DFT results

Task: estimate the HSE06 on r²SCAN geometries result for a Zn atom (bonded to 4 O; 3.31 Å from the defect) at interstitial H (charge +1; as a hydroxyl; nearest metals Ga at 2.4 Å, Ga at 2.5 Å, Ga at 2.9 Å, Ga at 3.1 Å and Zn at 3.3 Å) in amorphous Ga-Zn-O with Ga:Zn = 5:1 (remark: such values missed their lab check; a learned potential made the glass).
Answer: quadrupole coupling C_Q of ⁶⁷Zn -26.2 MHz

Task: estimate the r²SCAN+rVV10 result for a 4-atom Mg cluster on bare ZrN(100) (lowest form found, unreacted with the surface) (remark: this method missed its lab check; the program warned about an electronic state).
Answer: energy to detach one atom as an isolated adatom 0.87 eV

Q: What does PBEsol give for a CuInP$_2$S$_6$-type monolayer of AgAlP$_2$S$_6$ (relaxed from a polar start, dipole pointing up) (remark: not checked against measurements; it has no polar well)?
A: The lattice constant is 5.975 Å, the thickness between its outer atomic planes is 3.23 Å and the electrostatic potential step (vacuum above minus below) is 0.000 V.

Task: estimate the r²SCAN result for La$_{\mathrm{Si}}$ in NiSi (Pnma, no. 62).
Answer: Bader charge of La 1.23 e, magnetic moment of La 0 μB, relaxation volume 20.8 Å³, shortest La-Ni distance 2.55 Å and shortest La-Si distance 2.91 Å